DFT results

Crystal; System; Method; Remark; Selenium partial atomic charge (IAO scheme, ground state) [e]
SiO₂/Si₃N₄ interface; "added Se atom (bonded to 3 Si at 2.41 to 2.50 Å; 3.7 Å into the amorphous Si3N4 from the interface) at an N dangling bond (backed by two Si) with Se in place of the N (charge -2; 3.7 Å into the amorphous Si3N4 from the interface) in a stack"; HSE06; "one small model of the interface; atoms move off their sites"; -0.36